Calculated properties

* Sr2Pd2Sb [#15]: r2SCAN+rVV10 ΔE_f -0.86 eV/atom
* (110) Ge2TeSe surface [#6]: r2SCAN+rVV10 surface formation energy 0.32 J m-2